Q: What does r2SCAN+rVV10 give for the etch step (*N)2SiF2 + HF(g) + NH3(g) → (*N)SiF3 + *NH + NH3(g) (HF breaking the Si-N back bond, with NH3 as the proton's relay; once the site has reacted with 1 HF; the site also has a dative bond to *NH2) on β-Si3N4(0001) with 6.0 NH2 and 6.0 NH per nm² (1.50 nm² cell)?
A: The r(Si–F) for the newly formed bond, product is 1.68 Å and the r(N–H) for the newly formed bond, product is 1.01 Å.

Task: estimate the HISS result for a barium–fluorine defect pair (Ba$_{\mathrm{Hf}}$–F$_{\mathrm{O}}$) in monoclinic HfO$_2$ (O site surrounded by 3 Hf atoms averaging 2.08 Å away, m$_{tot}$(q = +1) = 0 μB, m$_{tot}$(q = 0) = 1 μB) (remark: a lower electronic state was found; one charge is never the lowest (negative U); such values missed their lab check).
Answer: classical (Franck-Condon) emission energy for radiative electron capture at charge +1 0.10 eV